{"formula": "GaBi", "sg": "Pbcm", "xc": "r2SCAN+rVV10", "total magnetic moment per atom [μB per atom]": 0.00}
{"formula": "ZrCd", "sg": "P4/mmm", "xc": "DFT-r2SCAN", "remark": "the magnetic order is undecided", "total magnetic moment per atom [μB per atom]": 0.00}